Computed values

Compound  Case  Theory  Remark  First vertical ionization energy [eV]  AIE [eV]  Electron affinity at the fixed neutral geometry [eV]  Adiabatic electron affinity [eV]  Vertical detachment energy (VDE) of the anion [eV]
gaseous TiOCl  name: chlorooxotitanium  B2GP-PLYP-D3(BJ)//ωB97X-D3(BJ)  not checked against measurements  8.24  7.78  1.33  1.46  1.50